We ran HSE06 ΔSCF on r2SCAN+rVV10 geometries on a surface O atom (bonded to 2 Zr, and to Si of the adsorbate; 0.1 Å above the adsorbate-free surface's top heavy atom) beside intact adsorbed Si2Cl6 on bare m-ZrO2(-111) surface (coverage = 0.75/nm2) (remark: its lab check passed, but had no case like this; at best metastable, as a reacted form is lower) and found that its E_B(O 1s) (adsorbate-free surface E_vac = 0, calibrated to one experimental line) is 535.60 eV and its binding energy offset of the oxygen 1s photoemission peak from the substrate's own peak is 0.43 eV.
We ran DLPNO-CCSD(T)/CBS//B3LYP-D4 plus ωB97M-V/SMD solvation on the aqueous oxidation of the Si-H bond of Si(SiH3)3-H (a cluster model of silicon) by HOCl (3 further explicit waters, etchant at 1 mol/L, one-step oxidation) (remark: this method missed its lab check; the change with temperature is unreliable; another saddle is lower in this method; only the oxidant's O transfer was searched, and its Cl transfer may be much faster) and found that its log10 of the reaction rate per bond in 1/s from the Eyring equation at 80 °C with 1 M etchant is -8.9.
We ran r2SCAN+rVV10 on one adsorbed Al atom at a B-type step (triangular microfacet) of Al(111) with an alternating Al–Zn step edge (remark: this method missed its lab check on metal adatoms; the added element's arrangement is assumed; one such structure, met by chance) and found that its adsorption energy relative to the gas-phase atom after incorporation into or restructuring of the surface is -3.536 eV.
When an O vacancy with added 2 H (charge +4; 1.0 Å into the amorphous HfO2 from the interface; nearest its centre are O at 1.5 Å, H at 1.6 Å and O at 1.8 Å) in a stack of a-HfO2/a-InGa3Zn2O8 stack is calculated with PBEsol on HSE06 geometries (remark: atoms' shifts narrowly missed their lab check; one small model of the interface; includes a wider rearrangement of the stack; the passivant doesn't stay bonded at the defect), the defect-induced initial-state In 3d CLS of a single atom at 3.6 Å from the centre of the defect is 0.43 eV, the defect-induced initial-state Hf 4f CLS of a single atom at 3.6 Å from the centre of the defect is 0.32 eV, the defect-induced initial-state O 1s CLS of a single atom at 3.8 Å from the centre of the defect is 0.42 eV, the defect-induced initial-state O 1s CLS of a single atom at 3.9 Å from the centre of the defect is 0.30 eV, the defect-induced initial-state Ga 2p CLS of a single atom at 3.9 Å from the centre of the defect is 0.58 eV and the defect-induced initial-state Hf 4f CLS of a single atom at 4.2 Å from the centre of the defect is 0.76 eV.
We ran r2SCAN+rVV10 on the etch step (*O)SiF3 + CF3(g) → *O• + SiF3(CF3)(g) (CF3• breaking the last Si-O back bond, from the Si side; once the site has reacted with 2 HF) on am-SiO2 with 4.1 F per nm² of surface (Si site, starting bonds (Å): F 1.56, F 1.57, F 1.57, O 1.60, cell 1.45 nm²) (remark: one patch of a glass that a learned potential made; one site of one small amorphous model; the surface is metastable, as it has a lower form) and found that its change in zero-point energy from the adsorbed state to the transition state is -0.01 eV, its change in zero-point energy from the separated reactants to the transition state is 0.02 eV and its ZPVE correction to the adsorption energy before reaction is 0.02 eV.
When the surface reaction CCH2CHCCCHCHC(ads) + O(ads) → CCHCHCCCHCHC(ads) + OH(ads) on Ir(100) is calculated with harmonic transition-state theory on rev-vdW-DF2 (remark: this method missed its lab check on barriers; a much lower path may exist), the log10(k_f/s⁻¹) at 200 °C, per site at unit coverages is 0.1, the log10(k_f/s⁻¹) at 300 °C, per site at unit coverages is 2.5, the log10(k_f/s⁻¹) at 400 °C, per site at unit coverages is 4.2 and the base-10 logarithm of the per-site reverse rate constant in s⁻¹ at 300 °C and unit coverages is 0.4.
We ran r2SCAN with half a core hole on an O atom (of a hydroxyl; neighbours Ga at 1.90 Å (which has 4 O), Ga at 1.93 Å (4 O); H at 1.000 Å; 1.0 Å from the defect) at interstitial H (charge +1; as a hydroxyl; nearest metals Ga at 2.4 Å, Zn at 2.5 Å, Ga at 2.5 Å, Ga at 2.6 Å and Zn at 3.3 Å) in amorphous gallium zinc oxide with an atomic Ga:Zn ratio of 2:1 (spectrum broadened by 1 eV, photon energies calibrated using the experimental ZnO peak) (remark: not checked against measurements; a learned potential made the glass) and found that its σ_peak (O K-edge absorption, 1st of 3 peaks) is 1.00 Mb, its O K-edge XANES peak height (absolute cross section, 2nd of 3 peaks) is 1.22 Mb and its O K-edge XANES peak cross-section (peak 3 of 3) is 1.22 Mb.
We ran optB88-vdW//rev-vdW-DF2 on Al(CH3)3/Mo(110) with 2.3 acac nm⁻² preadsorbed (1.75 nm² cell, acac: acetylacetonate) (remark: the same calculation in rev-vdW-DF2 missed its lab check on clean surfaces; an adsorbed state may be short-lived; the layer has a lower arrangement that the search missed; the clean surface's cell may differ in width) and found that its E_ads − E_ads(clean surface), positive if weaker is 0.84 eV.
We ran r2SCAN+rVV10//rev-vdW-DF2 on the surface reaction Hf(NH)Br3_ads → HfBr3_ads + NH_ads at the Hf/N-terminated (100) surface of HfN (remark: the same calculation in rev-vdW-DF2 missed its lab check; only an estimate, as no saddle converged) and found that its activation barrier relative to the adsorbed reactant is 2.51 eV.
When a Ga substitutional adjacent to interstitial Co in diamond cubic silicon (space group Fd-3m) (charge 0, spin 1, about C3v symmetry, nucleus: Si with 4 Si at 2.34 to 2.39 Å and 1 Co at 2.45 Å, 2.45 Å from the atom with the most spin, mean of 3 alike) is calculated with HSE06 (remark: the isotropic part lacks core polarization), the ²⁹Si isotropic hyperfine coupling constant is -6.09 MHz and the anisotropic part b of the silicon-29 hyperfine interaction (where A∥ = a + 2b) is 0.71 MHz.
We ran PBE0-D3(BJ) on r2SCAN+rVV10 geometries on the reaction Al-O + NH3 → Al-NH2 + H-O of one molecule with one Al-O bond in a-Al3O3N (at one 1.78 Å bond picked for a low transition state and for a low product, with the attacked Al bonded to 4 O and 1 N, and the leaving O to 3 Al at angles of 131° and 134° to the bond) (remark: barely checked against measurements; a learned potential made the glass; other bonds change too; probably about 0.2 eV too low, to judge by coupled cluster on molecules; the search is unsure in glasses with a metal; the attacked bond doesn't fully break) and found that its TS energy (relative to the isolated molecule and bare glass) is 0.96 eV.
We ran r2SCAN+rVV10 on the reaction CH3* + H* → CH4(g) (recombinative desorption) at two neighbouring top atoms (Ga-CH3 and Ga-H) on otherwise H-covered Al0.5Ga0.5N(0001) (H on three top atoms in four, 1.02 nm² cell) (remark: not checked against measurements; one random arrangement of the alloy) and found that its energy of reaction including desorption of the gaseous product is 2.09 eV, its reaction energy to the bound products, pre-desorption is 2.02 eV and its desorption energy of the gas-phase product is 0.08 eV.
We ran HSE06 on C on Al's site next to Si on Al's site in α-Al2O3 (space group R-3c) (charge +1, spin 1/2, about C3 symmetry, nucleus: Al with 6 O at 1.84 to 1.97 Å, 2.84 Å from the atom with the most spin, mean of 3 alike) (remark: the isotropic part lacks core polarization) and found that its aluminum-27 A-tensor principal value closest to zero is 1.54 MHz, its intermediate-magnitude principal value of the ²⁷Al hyperfine tensor is 1.63 MHz and its largest-magnitude principal value of the ²⁷Al hyperfine tensor is 4.47 MHz.
We ran r²SCAN on an O vacancy near the interface of amorphous La2O3 on amorphous SiO2 (1.2 Å into the amorphous SiO2 from interface 1, total charge 0, reaction: Si-Si + H2O → Si-OH + H-Si) (remark: one path at one site in one model; not checked against measurements) and found that its ΔE_FS vs. neutral site + H2O(g) is -1.78 eV.
We ran r²SCAN on H_O (one H on an O site) in amorphous In-Ga-Zn oxide with In:Ga:Zn = 4:2:3 (remark: a learned potential made the glass; not checked against measurements; in r2SCAN it would probably ionise first at some sites) and found that its σ(E_a,min) over sites for a single metal-to-metal H hop, q = +1 is 0.48 eV.
When Mo_Al near the a-Al2O3/monolayer MoS2 interface (a-Al2O3 side, 2.9 Å from interface 1, site with 4 O nearest neighbors) is calculated with r2SCAN+rVV10 (remark: one site in one model; one charge is only metastable; the glass itself may hold the carrier; the same calculation in HSE06 missed its lab check), the E_t − E_V (+3/+2, ML MoS2) is -0.09 eV.
When O incorporated on the P sublattice adjacent to a missing Ga atom in zinc-blende gallium phosphide (charge 0, spin 1, about C3v symmetry, nucleus: Ga with 4 P at 2.36 to 2.39 Å, 2.36 Å from the atom with the most spin, mean of 6 alike) is calculated with HSE06 (remark: the isotropic part lacks core polarization), the ⁶⁹Ga isotropic hyperfine coupling is -9.14 MHz and the axial hyperfine coupling constant b of ⁶⁹Ga (with A∥ = a + 2b) is 3.37 MHz.
We ran LC-ωPBE-D3(BJ)/SMD//B3LYP-D4 with no outer waters on the aqueous conversion of [In(C4H4O6)(OH)(H2O)4] (octahedral, singlet, ligand bound by 1 carboxyl O, protonated at alcohol O ×2) to [In(C4H4O6)(OH)(H2O)2] (octahedral, singlet, ligand bound by 1 alcohol OH and 2 carboxyl O, protonated at alcohol O and coordinated alcohol O) (balanced by liquid water; ligand, in any protonation state: L-tartrate) (remark: not checked against measurements) and found that its standard free energy change ΔG° at 25 °C is -14.4 kJ mol⁻¹.
When a native O interstitial adjacent to a native O interstitial in cubic yttria (q = -2, point group C1) is calculated with RPBE at r2SCAN's lattice, the d_min(O–O) at the defect is 1.496 Å and the ⟨d(O–Y)⟩ over 4 Y neighbours of the defect O closest to Y is 2.206 Å.
We ran BEEF-vdW on rev-vdW-DF2 geometries on an ordered monolayer of the thiol C6HF5S (R-SH → RS* + H*, R = pentafluorophenyl, H* on a surface anion) on bare AlN(10-10) (3.24 molecules per nm², 2 per cell) (remark: not checked against measurements) and found that its ΔE_rxn per molecule (vs uncoated surface + gas, negative if favourable) is -3.16 eV.
When the band of the C-H stretch of CH3 bonded to two Si (the 3rd highest in wavenumber of 3 such; one mode per cell) at the reacting site after the step SiMe3(NMe2) → SiMe3* + NMe2* on clean (0001) surface of the β polymorph of Si3N4 (A_cell = 1.5 nm²) is calculated with PBEsol (remark: not checked against measurements; the product may have lower forms; rough, from few k-points), the in-plane infrared intensity I_x + I_y per cell is 1500 km/mol.
When an O atom (neighbours Zn at 1.95 Å (which has 4 O), In at 2.01 Å (6 O), In at 2.06 Å (6 O); 2.41 Å from the defect) at an O vacancy with one H 3.6 Å away (charge -1; as H on metal; the missing O was bonded to 3 In and 1 Ga; the metals nearest to the vacant site are Zn at 1.5 Å, Ga at 1.6 Å, In at 2.5 Å, Zn at 2.8 Å and Zn at 3.5 Å) in amorphous In-Ga-Zn oxide (In:Ga:Zn = 3:1:2) is calculated with r2SCAN ΔSCF (remark: not checked against measurements; a learned potential made the glass; it may ionize in a larger cell; metals trap two of the electrons, and in HSE06 such forms are almost never as stable as charge +1; without the cell's charged background, about 0.2 eV higher per unit of positive charge), the ΔBE(O 1s) relative to the O mean in the defect-free film is -0.96 eV.
When B incorporated on the Pb sublattice in galena (lead(II) sulfide) (space group Fm-3m) is calculated with HSE06 (remark: this method missed its lab check), the highest stable charge state is 1 e and the lowest stable charge state is 0.00 e.
When arsenic vacancy (V_As) in the vicinity of the HfO2/GaAs(110) interface (interface 1 (HfO2 on the upper (110) face of GaAs), 3.1 Å into GaAs, bonded to 4 Ga) is calculated with r²SCAN (remark: one site in one model; shallow levels aren't counted; the defect moves or rebonds away from this site), the q(E_F = E_VBM), GaAs is 1 e and the thermodynamically stable charge state at E_F = E_CBM in GaAs is -3 e.
When F-43m AlAs containing 6.8×10²⁰ cm⁻³ of Te_As defects (3.12% of As sites) (non-SOC calculation, ordered array of neutral impurities, host at its undoped r2SCAN lattice constants) is calculated with LAK on r2SCAN geometries (remark: not checked against measurements), the rigid-band Fermi level above the CBM of the pristine host at the same electron density is 0.301 eV and the density of states at the Fermi energy for a rigid-band model of the pristine host with equal electron density is 3.9e+21 per eV per cm³.
When the aqueous wet-etch step in which water breaks the Si-F bond of the post-halogen-etch silicon model cluster Si(SiH3)3-F (6 additional explicit water molecules, pure water, associative mechanism) is calculated with ωB97M-V/SMD//B3LYP-D4 (remark: this method missed its lab check; rough, as its top isn't a saddle), the common logarithm of the transition-state theory (TST) rate per bond per second in pure water at 25 °C is 2.8.
When an O atom (bonded to 3 In and 1 Ga; 2.64 Å from the defect) at an O vacancy holding one H (charge +1; as H on metal; the missing O was bonded to 3 In and 1 Ga; nearest metals Ga at 1.8 Å, In at 2.2 Å, In at 2.5 Å, In at 2.8 Å and In at 3.6 Å) in In-Ga-Zn oxide (amorphous, 10:1:1 metal atomic ratio) is calculated with LAK on r2SCAN geometries (remark: such values missed their lab check; a learned potential made the glass; the structure isn't a minimum in HSE06), the NQCC C_Q for ¹⁷O is -1.78 MHz.
We ran r2SCAN+rVV10 on the etch step HCl(g) → Cl (on 1 In) + H (on 1 As) (HCl splitting its H-Cl bond, starting over In and As) on pristine In0.5Ga0.5As(110) (1.46 nm² slab model) (remark: the alloy is an ordered stand-in) and found that its change in zero-point energy upon adsorption, before reaction is 0.02 eV and its ΔZPE of reaction, from isolated reactants to product is 0.05 eV.
We ran r2SCAN+rVV10 on the reaction AlMe2(OiPr) → AlMe(OiPr)* + Me* (dissociative adsorption) on bare Pt(111) (1.07 nm² cell) (remark: its electronic state is in doubt; the saddle covers only a later part of the step) and found that its ΔZPE(E_a) from an intermediate state is -0.01 eV and its ZPE contribution to the saddle-point energy relative to the separated reactants is 0.03 eV.
When substitutional Hf on the Ti site in amorphous Ti38B25N37 (mean across local environments, one per site) is calculated with PBEsol on r2SCAN geometries (remark: not checked against measurements; a learned potential made the glass; sites were chosen for an easy hop of the host's atom), the dopant–vacancy pair binding energy, adjacent Ti vacancy, positive if attractive is 0.35 eV, the migration energy for exchange with a neighbouring Ti vacancy is 1.11 eV and the vacancy-hop activation energy relative to Ti self-diffusion (migration barrier difference minus binding energy) is -0.49 eV.
We ran r²SCAN on an O atom (neighbours Ga at 1.94 Å (which has 3 O), Zn at 2.01 Å (4 O), Ga at 2.03 Å (4 O), Ga at 2.05 Å (5 O); 2.3 Å from the defect) at an O vacancy (charge 0; the missing O was bonded to 3 Ga; nearest metals Ga at 1.5 Å, Ga at 1.6 Å, Ga at 2.1 Å, Ga at 3.6 Å and Ga at 3.7 Å) in amorphous gallium zinc oxide with an atomic Ga:Zn ratio of 5:1 (remark: not checked against measurements; a learned potential made the glass; with the core hole its sign may differ) and found that its ΔE_B(O 1s, initial state) with respect to the pristine-film O average is 0.29 eV and its initial-state O 1s core-level shift (CLS) from the same atom's binding energy in the pristine structure is 0.72 eV.
When an In atom (neighbours O at 2.10, 2.16, 2.19 and 2.20 Å; H at 1.80 Å; nearest metal Zn at 3.10 Å; 1.8 Å from the defect) at an O vacancy with one H 3.7 Å away (charge +1; as H on metal; the missing O was bonded to 3 In and 2 Zn; the metals nearest to the vacant site are Zn at 2.2 Å, In at 2.2 Å, In at 2.3 Å, In at 2.5 Å and Zn at 2.5 Å) in amorphous In-Ga-Zn oxide (In:Ga:Zn = 2:1:3) is calculated with LAK on r2SCAN geometries (remark: such values missed their lab check, which had only other elements; a learned potential made the glass; the sign means little, as η is near 1), the quadrupole coupling constant C_Q of ¹¹⁵In is -228 MHz and the η_Q is 0.96.